Computed values

PBEsol on HSE06 geometries predicts that an Ir interstitial in wurtzite gallium nitride (charge +2, spin 1/2, about Cs symmetry, nucleus: Ga with 4 N at 1.90 to 1.92 Å, 3.49 Å from the atom with the most spin) (remark: this charge is never the stable one; the isotropic part lacks core polarization) has an isotropic ⁶⁹Ga hyperfine coupling a of 12.2 MHz and an axial ⁶⁹Ga hyperfine coupling b (A∥ = a + 2b) of 5.60 MHz.